Calculated properties

* rock-salt hafnium(III) nitride: r²SCAN DOS within ~0.4 eV of E_F 0.287 states/eV per atom
* WC-type niobium(III) nitride (No. 187), Nb-site Sn (Sn_Nb), under +0.75% of biaxial strain in the (0001) plane, 25% Sn: WC DOS within ~0.4 eV of E_F 0.280 states/eV per atom
* NaCl-type tin monophosphide, Sn-site Zn (Zn_Sn), 1 in 16: GGA-PBEsol DOS within ~0.4 eV of E_F 0.301 states/eV per atom
* Ga3AlAsSb3 (No. 156), Sb-site Se (Se_Sb) (next to 3 Al and 1 Ga), 16.7% Se: WC DOS within ~0.4 eV of E_F 0.152 states/eV per atom
* Sn3Ge5 (tin germanide) (No. 6), Sn-site Sb (Sb_Sn) (site 6 of 6), 16.7% Sb: GGA-PBEsol DOS within ~0.4 eV of E_F 0.261 states/eV per atom
* SnGe9 (Cm): GGA-PBE DOS within ~0.4 eV of E_F 0.057 states/eV per atom
* bcc columbium, neutral N at an interstitial site (N_i), 32-atom cell: GGA-PBEsol DOS within ~0.4 eV of E_F 1.148 states/eV per atom
* RuBr3 (P63/mcm), under +1.2% of biaxial strain in the (0001) plane: PW91 (remark: doubtful) DOS within ~0.4 eV of E_F 0.621 states/eV per atom
* Ta2VN3 (tantalum vanadium nitride) (No. 174), Ta-site Hf (Hf_Ta) (6-fold site), 8.33% Hf: GGA-PBEsol DOS within ~0.4 eV of E_F 0.184 states/eV per atom
* Sr3Zn6As2PSb3 (No. 157): revPBE DOS within ~0.4 eV of E_F 0.050 states/eV per atom, alloy formation enthalpy from the P3m1 parent compounds SrZn2AsSb and SrZn2PSb -0.382 meV atom⁻¹
* delta-MoN (P63mc), P substituting for N (site 2 of 2), 1 in 16: GGA-PBE DOS within ~0.4 eV of E_F 0.439 states/eV per atom
* Mg2Sc intermetallic (No. 194): GGA-PBEsol DOS within ~0.4 eV of E_F 1.053 states/eV per atom